{"formula": "rutile SnO₂", "sg": "#136", "case": "Li atom occupying a Sn lattice site (Li_Sn)", "xc": "DD-RSH-CAM", "remark": "further charges may be stable", "300 K emission peak width (FWHM) for capture of a VBM hole by the -2 charge state [eV]": 0.71}